{"compound": "Rb4CdBr6", "space_group": "R-3c", "method": "r²SCAN and r²SCAN+rVV10", "highest polar longitudinal frequency [cm-1]": 151}
{"compound": "BaAg2F8", "space_group": "I-4", "method": "r2SCAN", "highest polar longitudinal frequency [cm-1]": 637}
{"compound": "YBiO4", "space_group": "C2/c", "method": "r2SCAN", "highest polar longitudinal frequency [cm-1]": 651}
{"compound": "Ba3MgTiWO9", "space_group": "P63mc", "method": "r2SCAN", "highest polar longitudinal frequency [cm-1]": 826}